First-principles data

Within HSE06, the MnCo3Ga4 (110) surface (P4/mmm, No. 123) (thickness t = 3.9 Å) (remark: doubtful) is found to have a WF of 4.16 eV.
Within TM, Y-site Cr in rock-salt yttrium nitride (1 out of 16) is found to have a substitutional energy of 3.88 eV.
The (10-11) surface of Y4Ir2Pd (R-3m) (8.2 Å film) was studied in r2SCAN, where its WF equals 2.74 eV.
Within r²SCAN+SOC, HfTi3As2P2 (P3m1, No. 156) is found to have an electronic density of states near the Fermi level (within about 0.4 eV) of 0.378 states/eV per atom.
Within rev-vdW-DF2, Cu2RuBr6 (R-3, No. 148) is found to have a mean atomic volume of 23.7 Å^3/atom.
Within vdW-DF-cx, Pd2In3 (P-3m1) is found to have an electronic density of states near the Fermi level (within about 0.4 eV) of 0.280 states/eV per atom.
Within r²SCAN+D3(BJ), Cd4IBr7 (Pm, No. 6) is found to have a CdBr2–CdI2 mixing energy (R-3m endmembers as reference) of 4.946 meV/atom.
Within r²SCAN+rVV10, a neutral Y-site vacancy in Y2ScCu3 (P4/mmm, No. 123) (simulation box of 24 atoms) is found to have an electronic density of states near the Fermi level (within about 0.4 eV) of 0.735 states/eV per atom.
An ultrathin sheet of molybdenum dichloride dioxide (Cc, No. 9) (layer number N = 1) was studied in HISS, where its me* equals 0.86 m_0.
O-site P (2-fold site) in pyrochlore indium germanate (1 out of 28) was studied in PBEsol (remark: doubtful), where its substitutional energy equals 6.19 eV.
Cs2MnFeC6N6 (I4/mmm) was studied in HSE06, where its largest local spin magnetic moment μ_spin equals 0.964 μB.
Within HSE12, an ultrathin sheet of Hf2SSe3 is found to have a calculated maximum bandgap in the neighbourhood of the Fermi energy of 1.764 eV and a calculated E_gap (HOMO-LUMO) of 1.764 eV.
Within PBEsol+SOC, Fe2Al3 (I4/mmm) is found to have an electronic density of states near the Fermi level (within about 0.4 eV) of 0.888 states/eV per atom, a largest local spin magnetic moment μ_spin of 0.171 μB and a max. abs. orbital moment on a single atom of 0.011 μB.
Within PBEsol, Na2AgAsS4 (I-4, No. 82) is found to have a minimum optical phonon frequency ω_min at the Γ point (imaginary modes negative) of 37.44 cm^-1.
Within HSE06, the MoNi5 (100) surface (Cmmm, No. 65) (thickness t = 3.6 Å) is found to have an electronic density of states near the Fermi level (within about 0.2 eV) of 0.806 states/eV per atom.
Within HSE06, AgVF6 (C2/m, No. 12) is found to have a calculated maximum bandgap in the neighbourhood of the Fermi energy of 2.066 eV and a calculated E_gap (HOMO-LUMO) of 2.066 eV.
Te-site S (site 1 of 2) in SrSn2Te3 (C2/m, No. 12) (1 out of 15) was studied in r2SCAN (remark: doubtful: the cells may differ in a second way, such as a distortion that only some of them made, so their differences needn't come from the stated change), where its substitutional energy equals -0.54 eV.
A neutral S self-interstitial in manganese disulfide (Pm, No. 6) (Mn-rich environment, 24 atoms per supercell) was studied in r²SCAN+rVV10 (remark: doubtful), where its energy of formation equals 2.95 eV.
RhSbS (P213) was studied in BLYP, where its calculated maximum bandgap in the neighbourhood of the Fermi energy equals 0.731 eV and its calculated E_gap (HOMO-LUMO) equals 0.731 eV.
Hf4Zr3CN6 (Cm, No. 8) was studied in HSE06, where its electronic density of states near the Fermi level (within about 0.4 eV) equals 0.260 states/eV per atom.
Within LDA, a neutral Mg-site vacancy in Mg3Y3IrPt2 (P31m, No. 157) (simulation box of 27 atoms) is found to have an electronic density of states near the Fermi level (within about 0.4 eV) of 0.627 states/eV per atom.
The (11-20) surface of BaPtZn (P63/mmc) (8.8 Å film) was studied in r2SCAN, where its electronic density of states near the Fermi level (within about 0.2 eV) equals 0.394 states/eV per atom.
Within OFR2, V4CoOs3 (Im-3m, No. 229) (remark: doubtful: it includes the strain energy of another functional's geometry) is found to have a VCo–VOs mixing energy (Pm-3m endmembers as reference) of -27.07 meV/atom.
Within r2SCAN, RuRhPt2Al4 (P4mm, No. 99) is found to have a cell parameter a of 3.074 Å and a c-axis lattice parameter of 11.66 Å.
Neutral Se on the Mo site in W3MoSe4Te4 (P-6m2, No. 187) (48-atom supercell, elemental reference states) was studied in mBEEF (remark: doubtful: it includes the strain energy of another functional's geometry), where its energy of formation equals 4.71 eV.
Within rVV10, HfFe4Ni (F-43m, No. 216) (remark: doubtful: it includes the strain energy of another functional's geometry) is found to have a HfFe5–HfNi5 mixing energy (F-43m endmembers as reference) of 53.27 meV/atom.
The (10-10) surface of BaTlSb (P63mc) (16.7 Å film) was studied in WC, where its electron affinity (EA) equals 2.37 eV.
Cu-site Ge in wurtzite-stannite Cu2CdSiS4 (1 out of 8) was studied in PBEsol (remark: doubtful), where its total spin moment per cell equals 0.260 μB and its largest local spin magnetic moment μ_spin equals 0.059 μB.
Within HSE06, a neutral Y-site vacancy (next to 3 P and 3 S) in Y8P3S4 (C2/m, No. 12) (simulation box of 30 atoms) is found to have an electronic density of states near the Fermi level (within about 0.4 eV) of 0.294 states/eV per atom.
Within HSE06, PbGeTeO6 (P312, No. 149) is found to have a calculated minimum direct band gap of 4.017 eV and a harmonic mean of the directional hole effective masses of 0.606 m_0.
A neutral Se vacancy (site 2 of 4) in CrPSe4 (P-1) (36-atom cell, from the pure elements) was studied in MACE-MPA-0 (machine-learned potential) (remark: doubtful: it includes the strain energy of another functional's geometry), where its energy of formation equals 0.83 eV.
Within r2SCAN, the Ti2TaBi (110) surface (P4/mmm, No. 123) (thickness t = 9.8 Å) is found to have a specific surface energy of 1.29 J/m^2.